Simulation summary

## ordered Sn0.5Si0.5S0.5Se1.5, two-dimensional (2D) nanosheet, in the SnGeSSe3 lattice
PBEsol results
remark: doubtful: the gap is so narrow that the bands may be crossed or inverted
theoretical E_g^dir: 0.635 eV